First-principles data

At the PBEsol level, the ZrW4Mo5 (110) surface [P4/mmm, #123] (film thickness 6.7 Å) shows a surface energy σ of 3.16 J/m². At the LDA level, the (001) surface of LiAs [P21/c] (9.4 Å film) shows a surface energy σ of 0.39 J/m². According to PBEsol, the TiMnFePt (110) surface [F-43m, #216] (film thickness 6.4 Å) (remark: doubtful) has a surface energy σ of 2.27 J/m². At the MS-PBEl level, the B5PAs3Sb (11-20) surface [R3m, #160] (film thickness 5.1 Å) (remark: doubtful: it includes the strain energy of another functional's geometry) shows a surface energy σ of 1.35 J/m². At the PBEsol level, the KCaBrI2 (010) surface [P2_1/m, #11] (film thickness 9.1 Å) shows a surface energy σ of 0.20 J/m². At the SOGGA level, the Sr6Pt2Au (11-20) surface [P-31m, #162] (film thickness 11.1 Å) (remark: doubtful: it includes the strain energy of another functional's geometry) shows a surface energy σ of 0.64 J/m². According to PBEsol, the FeCo3Ni4 (11-20) surface [R3m, #160] (film thickness 6.1 Å) has a surface energy σ of 2.76 J/m². According to r2SCAN, the (10-10) surface of HfAuAl [P-62m] (11.7 Å film) has a surface energy σ of 2.08 J/m².